diffusion of Pt along the Σ11 (113)[1-10] symmetric tilt GB in fcc Ir / DFT (PBEsol) (remark: the same calculation in r2SCAN missed its lab check) / Q ∥ [1-10] (incl. any defect formation) 2.89 eV / Q ∥ [33-2] (incl. any defect formation) 4.08 eV / activation energy difference relative to bulk diffusion, along the easiest direction -1.64 eV / activation energy of the triple product sδD_gb minus that of bulk diffusion (easiest direction) -1.82 eV